Simulation summary

* O vacancy in monoclinic HfO2(010) stack with TiN(001) electrodes and 7.5 extra O per nm², 2.1 Å from the outermost electrode layer at interface 2, site with 2 Hf + 1 Ti nearest neighbours, areal density 9.4×10¹³ cm⁻²: LAK (remark: one site in one model; includes a wider rearrangement of the stack; only its sign was checked against measurements) electron barrier shift (positive for an increase in effective work function) -0.11 eV
* O vacancy in an Mo(110)/monoclinic HfO2(010)/Mo(110) stack with 5.6 more O per nm², 1.9 Å from the outermost electrode layer at interface 1, site with 2 Hf + 1 Mo nearest neighbours, areal density 9.4×10¹³ cm⁻²: LAK (remark: one site in one model; only its sign was checked against measurements) electron barrier shift (positive for an increase in effective work function) -0.06 eV
* extra O atom at an interstitial site in a stack of monoclinic HfO2(010) between W(110) electrodes, N = 9.4×10¹³ cm⁻², inside the electrode at 2.5 Å from interface 1: LAK (remark: one site in one model; only its sign was checked against measurements) electron barrier shift (positive for an increase in effective work function) 0.06 eV
* V_O in an o-phase Hf0.5Zr0.5O2 MIM capacitor (TiN(111) electrodes, 5.6 added O per nm²), site bound to 2 Hf and 2 Zr in the o-Hf0.5Zr0.5O2 layer, 4.1 Å away from the electrode's terminating plane at interface 1, defect density 6.3 × 10¹³ cm⁻²: LAK (remark: one site in one model; another form of the defect shifts it differently; the oxide holds a little charge at the Fermi level; only its sign was checked against measurements) electron barrier shift (positive for an increase in effective work function) 0.37 eV
* platinum-electrode stack, Pt(111)/a-SiO2/Pt(111), with one oxygen vacancy, interface 1, a-SiO2 side, 3.8 Å from the electrode's surface plane, site bonded to 2 Si, 9.9×10¹³ /cm²: DFT-HSE06 (remark: one site in one model; includes a wider rearrangement of the stack; run without spin; only its sign was checked against measurements) electron barrier shift (positive for an increase in effective work function) 0.03 eV
* nitrogen vacancy in a TiN(001)/a-Al2O3/TiN(001) electrode stack, electrode side of interface 1, 4.2 Å from the interface, 6 Ti neighbours, 8.6×10¹³ /cm²: DFT-r2SCAN (remark: one site in one model; only its sign was checked against measurements) electron barrier shift (positive for an increase in effective work function) 0.02 eV
* interstitial O in a stack of amorphous Al2O3 between Mo(110) electrodes with 6.2 more O per nm², 1.1 Å from the electrode's outer plane at interface 2, 8.9×10¹³ per cm²: DFT-HSE06 (remark: one site in one model; only its sign was checked against measurements) electron barrier shift (positive for an increase in effective work function) 0.44 eV
* Mg on Hf's site in a stack of monoclinic HfO2(001) between Ti3AlC(001) electrodes, 2.9 Å from the electrode's outer plane at interface 1, at a site bonded to 6 O, 7.5×10¹³ per cm²: LAK (remark: one site in one model; only its sign was checked against measurements) electron barrier shift (positive for an increase in effective work function) 0.30 eV
* V_N in a TiN(001)/a-ZrO2/TiN(001) stack with 5.2 extra O atoms per nm², electrode side of interface 1, 4.3 Å from the interface, 6 Ti neighbours, 8.6×10¹³ /cm²: LAK (remark: one site in one model; only its sign was checked against measurements) electron barrier shift (positive for an increase in effective work function) 0.02 eV
* interstitial O in a stack of amorphous Ta2O5 between TiN(001) electrodes with 5.2 more O per nm², 1.8 Å from the electrode's outer plane at interface 1, 8.6×10¹³ per cm²: DFT-PBEsol (remark: one site in one model; includes a wider rearrangement of the stack; only its sign was checked against measurements) electron barrier shift (positive for an increase in effective work function) 0.11 eV
* Si-substituted Al site in an a-Al2O3 stack with TaN(001) electrodes on both sides and 4.8 more O per square nanometre, 2.9 Å from the electrode's outer plane at interface 1, at a site bonded to 4 O, 8.0×10¹³ per cm²: DFT-r2SCAN (remark: one site in one model; includes a wider rearrangement of the stack; only its sign was checked against measurements) electron barrier shift (positive for an increase in effective work function) -0.33 eV
* interstitial O in a stack of amorphous Al2O3 between W(110) electrodes, 2.2 Å from the electrode's outer plane at interface 1, 8.8×10¹³ per cm²: DFT-r2SCAN (remark: one site in one model; another form of the defect shifts it differently; includes a wider rearrangement of the stack; only its sign was checked against measurements) electron barrier shift (positive for an increase in effective work function) 0.45 eV
* a Ta vacancy in a stack of monoclinic HfO2(001) between TaN(001) electrodes, in the electrode's outer plane at interface 1, at a site bonded to 4 N + 1 O, 7.5×10¹³ per cm²: DFT-PBEsol (remark: one site in one model; includes another atom's leaving its site; another form of the defect shifts it differently; includes a wider rearrangement of the stack; only its sign was checked against measurements) electron barrier shift (positive for an increase in effective work function) -0.13 eV
* platinum-electrode stack, Pt(111)/a-HfO2/Pt(111), with one oxygen vacancy, 2.1 Å from the outermost electrode layer at interface 2, site with 2 Hf + 1 Pt nearest neighbours, areal density 9.9×10¹³ cm⁻²: LAK (remark: one site in one model; run without spin; only its sign was checked against measurements) electron barrier shift (positive for an increase in effective work function) 0.02 eV
* Al on W's site in a stack of orthorhombic Hf0.5Zr0.5O2 between W(001) electrodes with 6.0 more O per nm², in the electrode's outer plane at interface 1, at a site bonded to 2 O + 6 W, 7.5×10¹³ per cm²: LAK (remark: one site in one model; only its sign was checked against measurements) electron barrier shift (positive for an increase in effective work function) -0.15 eV
* interstitial C in a stack of amorphous SiO2 between Ru(0001) electrodes with 1.1 more O per nm², 1.0 Å from the electrode's outer plane at interface 1, 10.5×10¹³ per cm²: DFT-r2SCAN (remark: one site in one model; only its sign was checked against measurements) electron barrier shift (positive for an increase in effective work function) 0.09 eV
* substitutional N_O in the a-SiO2-based stack between TaN(001) electrodes, O excess 4.0 nm⁻², 2.3 Å from the outermost electrode layer at interface 1, site with 1 Si + 1 Ta nearest neighbours, areal density 8.0×10¹³ cm⁻²: DFT-PBEsol (remark: one site in one model; only its sign was checked against measurements) electron barrier shift (positive for an increase in effective work function) -0.02 eV
* an O vacancy in a stack of amorphous ZrO2 between Pt(111) electrodes, 3.9 Å from the electrode's outer plane at interface 1, in the amorphous ZrO2, at a site bonded to 3 Zr, 9.9×10¹³ per cm²: LAK (remark: one site in one model; includes another atom's leaving its site; includes a wider rearrangement of the stack; run without spin; only its sign was checked against measurements) electron barrier shift (positive for an increase in effective work function) -0.52 eV